At the HSE06 ΔSCF on r2SCAN+rVV10 geometries level, a Mo atom (bonded to 6 C) of intact adsorbed Mo(CO)6 on hydroxylated monoclinic HfO2(-111), with 2.3 terminal OH, 2.3 bridging OH and 2.3 H2O per nm² (coverage 0.76 per nm²) (remark: its lab check passed, but had no case like this; its calibration, in a metal, may not carry over; less sure for a transition metal in a compound) shows a core-level Mo 3d5/2 binding energy (from the vacuum level of the adsorbate-free surface, calibrated to one measured line) of 234.42 eV. At the r2SCAN ΔSCF on r2SCAN+rVV10 geometries level, a surface Mo atom (bonded to 10 Mo, and to 2 C of the adsorbate; 0.1 Å above the adsorbate-free surface's top heavy atom; one of 2 alike) beside intact adsorbed Ru(EtCp)2 on bare (110)-oriented molybdenum surface (coverage 0.89 per nm²) (remark: its lab check passed, but had no case like this; partly dissociated, with a bond stretched by over 18%) shows a core-level Mo 3d5/2 binding energy (from the Fermi level, calibrated to one measured line) of 227.70 eV, a core-level Mo 3d5/2 binding-energy shift (relative to the substrate's own line) of -0.19 eV, an initial-state part of the Mo 3d5/2 shift (relative to the substrate's own line) of -0.10 eV and a final-state (screening) part of the Mo 3d5/2 shift (relative to the substrate's own line) of -0.09 eV. At the PBEsol ΔSCF on r2SCAN+rVV10 geometries level, a Mo atom (in ClMoO2; bonded to 2 O and Cl, and to 2 W of the surface) of reacted MoO2Cl2 (split into ClMoO2 (on W) and Cl (on W)) on W(110)-(2×1) with 0.5 ML of O in threefold hollow sites (coverage 0.88 per nm²) (remark: its lab check passed, but had no case like this; its calibration, in a metal, may not carry over; other products may be lower; less sure for a transition metal in a compound) shows a core-level Mo 3d5/2 binding energy (from the Fermi level, calibrated to one measured line) of 228.85 eV. According to r2SCAN ΔSCF on r2SCAN+rVV10 geometries, a Mo atom (in C8H24MoN4; bonded to 4 N, and to 2 O of the surface) of reacted Mo(NMe2)4 (inserted into a surface Si-O bond) on a-SiO2 (4.1 F/nm²) (coverage 0.69 per nm²) (remark: its lab check passed, but had no case like this; one small patch, and a learned potential made the glass; the surface is metastable, as it has a lower form; its calibration, in a metal, may not carry over; other products may be lower; less sure for a transition metal in a compound) has a core-level Mo 3d5/2 binding energy (from the vacuum level of the adsorbate-free surface, calibrated to one measured line) of 234.12 eV. According to PBEsol ΔSCF on r2SCAN+rVV10 geometries, a Mo atom (bonded to 2 O and 2 Cl, and to O and F of the surface) of intact adsorbed MoO2Cl2 on fluorinated ZnO(10-10) surface of wurtzite, 11.9 F per nm² (coverage 0.75 per nm²) (remark: its lab check passed, but had no case like this; the surface is metastable, as it has a lower form; partly dissociated, with a bond stretched by over 18%; its calibration, in a metal, may not carry over; at best metastable, as a reacted form is lower; a bond of the surface opens; less sure, as electrons probably drifted into a level that the hole pulls down; functionals disagree widely; less sure for a transition metal in a compound) has a core-level Mo 3d5/2 binding energy (from the vacuum level of the adsorbate-free surface, calibrated to one measured line) of 238.49 eV.